First-principles data

WC run on CoNi2Cu2 [R-3m] (remark: doubtful: it includes the strain energy of another functional's geometry) finished: formation energy = 0.01 eV per atom
PBE run on Al3Co2Ni [P-3m1] finished: formation energy = -0.60 eV per atom
PBEsol run on LaPd5 [P6/mmm] finished: formation energy = -0.55 eV per atom
r2SCAN+SOC run on NbScTe4 [P-6m2] (remark: doubtful: it includes the strain energy of another functional's geometry) finished: formation energy = -0.67 eV per atom
r2SCAN+rVV10 run on ordered W0.25Mo0.75Te2 [Imm2] (remark: doubtful: it includes the strain energy of another functional's geometry) finished: formation energy = -0.24 eV per atom
r²SCAN run on Cd3Mg4O7 [R-3m] (remark: doubtful: it includes the strain energy of another functional's geometry) finished: formation energy = -2.17 eV per atom
MACE-MPA-0 (machine-learned potential) run on GeMgN2 [R3m] finished: formation energy = -0.44 eV per atom
LAK run on SnSi2CGe2 [P3m1] (remark: doubtful: it includes the strain energy of another functional's geometry) finished: formation energy = 0.59 eV per atom
PBEsol run on CuInLi2 [Fm-3m] finished: formation energy = -0.12 eV per atom
rev-vdW-DF2 run on PbSnTe3Zn [P3m1] finished: formation energy = -0.27 eV per atom
MS2 run on AlBiGaP [P1] (remark: doubtful: it includes the strain energy of another functional's geometry) finished: formation energy = -0.14 eV per atom
PET-OMat-S (machine-learned potential) run on ordered Cd0.6Mg0.4S [R3m] finished: formation energy = -0.95 eV per atom